{"compound": "breaking of the SiH(OH)-SiH2 Si-Si bond of the cyclic cluster SiH(OH)(SiH2)4 by OH⁻ in water (amorphous silicon modelled as a ring cluster)", "system": "3 added explicit waters, c(etchant) = 1 mol/L, along the associative path", "method": "ωB97M-V/SMD//B3LYP-D4", "remark": "this method missed its lab check; no saddle was found, so a constrained structure stands in for it", "electronic energy of transition state 2, where the silicon–silicon bond breaks, relative to infinitely separated reactants [kJ/mol]": -70.2}
{"compound": "Si-Si bond cleavage in Si(SiH3)3-SiH3 (a cluster model of silicon) by OH⁻ in aqueous solution", "system": "3 added explicit waters, c(etchant) = 1 mol/L, along the associative path", "method": "ωB97M-V/SMD//B3LYP-D4", "remark": "this method missed its lab check; no saddle was found, so a constrained structure stands in for it", "electronic energy of transition state 2, where the silicon–silicon bond breaks, relative to infinitely separated reactants [kJ/mol]": -28.9}
{"compound": "rupture of the Si–O linkage of Si(OSiH3)2(OH)-OSiH3 (a molecular model of SiO2) on attack by HF together with HCl in water", "system": "associative mechanism, 3 additional explicit waters, preformed etchant complex at 1 mol/L", "method": "ωB97M-V/SMD//B3LYP-D4", "remark": "this method missed its lab check", "ΔE_elec of the H-transfer transition state TS2 vs. separated reactants [kJ/mol]": -29.1, "Eel(INT2, adduct) − Eel(separated reactants) [kJ/mol]": -36.7, "electronic energy of the third saddle point (H transfer) relative to the separated-reactant limit [kJ/mol]": -22.5}
{"compound": "H3PO4-induced splitting of Al(OH)2(H2O)-SbH2 (AlSb model cluster) at its Al–Sb bond under aqueous conditions", "system": "explicit solvation by 3 further H2O, 1 mol dm⁻³ etchant, mechanism in which the metal first coordinates the new ligand", "method": "ωB97M-V/SMD//B3LYP-D4", "remark": "this method missed its lab check; includes the metal's uptake of water; the metal may hold too few waters", "Eel(TS2, Al–Sb cleavage) − Eel(separated reactants) [kJ/mol]": -96.9, "electronic energy of the second intermediate relative to the separated reactants (with the bond broken and a new group other than water on the metal) [kJ/mol]": -140.8, "electronic energy of the third saddle point (H transfer) relative to the separated-reactant limit [kJ/mol]": -117.1}
{"compound": "Ge–Si bond oxidation in Ge(OH)F2-SiH3 (SiGe model cluster) by aqueous HO2⁻", "system": "with 3 extra water molecules treated explicitly, 1 mol L⁻¹ etchant, oxidation via a multistep mechanism", "method": "ωB97M-V/SMD//B3LYP-D4", "remark": "this method missed its lab check; no saddle was found, so a constrained structure stands in for it", "electronic energy of the second transition state relative to the separated reactants (Si-O forms, Ge-Si breaks and Ge-O breaks) [kJ/mol]": -49.4}